Computed values

1. [Pt(C3H4N2)(OH)4(H2O)] in water, octahedral, singlet, ligand bound by 1 ring N, protonated at ring N; ligand, in any protonation state: imidazole: ωB97M-V/SMD//B3LYP-D4 with no outer waters IAO net charge q(Pt) 1.70 e, intrinsic atomic orbital charge on the imidazole ligand 0.32 e, IAO charge per coordinated OH group (avg.) -0.56 e, net IAO charge on the coordinated water molecule 0.20 e, q_IAO(most positive H) 0.445 e